First-principles data

We ran HISS on C on O's site with added H near the interface of amorphous Al2O3 on amorphous InGaZn4O7 (1.9 Å into the amorphous InGaZn4O7 from interface 1) (remark: one site in one model; the glass itself may hold the carrier; the passivant doesn't stay bonded at the defect; includes a wider rearrangement of the stack; an unsure charge correction; the same calculation in HSE06 missed its lab check) and found that its thermodynamic transition level ε(+7/0) relative to the valence band maximum of amorphous InGaZn4O7 is 2.96 eV.
When N on O's site near the interface of amorphous HfO2 on amorphous InGaZn4O7 (0.8 Å into the amorphous InGaZn4O7 from interface 2, at a site bonded to 1 Hf + 1 In + 2 Zn) is calculated with DFT (r2SCAN) (remark: one site in one model; one charge is only metastable; the glass itself may hold the carrier; includes a wider rearrangement of the stack; not converged with the cell's size; the same calculation in HSE06 missed its lab check), the thermodynamic transition level ε(+4/+3) relative to the valence band maximum of amorphous InGaZn4O7 is 1.37 eV and the thermodynamic transition level ε(+2/+1) relative to the valence band maximum of amorphous InGaZn4O7 is 1.41 eV.